First-principles data

Calculations on the Zn_Al-F_O associate in α-aluminium oxide (R-3c, No. 167) (charge +1, spin 1/2, about C1 symmetry, nucleus: Zn with 4 O at 1.88 to 2.17 Å, part of the defect, 2.4 Å from the atom with the most spin) with hybrid DFT (HSE06) (remark: the isotropic part lacks core polarization) yield a smallest-magnitude principal value of the ⁶⁷Zn hyperfine tensor of -14.7 MHz, a ⁶⁷Zn HFC tensor eigenvalue of intermediate magnitude of -20.5 MHz and a principal component of A(⁶⁷Zn) with the largest absolute value of -27.1 MHz. Calculations on Pt_Zn in wurtzite zinc(II) oxide (charge -1, spin 1/2, about Cs symmetry, nucleus: Zn with 4 O at 1.96 to 1.97 Å, 5.02 Å from the atom with the most spin) with hybrid DFT (HSE06) (remark: the isotropic part lacks core polarization) yield a smallest-magnitude principal value of the ⁶⁷Zn hyperfine tensor of 5.89 MHz, a ⁶⁷Zn HFC tensor eigenvalue of intermediate magnitude of 6.01 MHz and a principal component of A(⁶⁷Zn) with the largest absolute value of 7.47 MHz.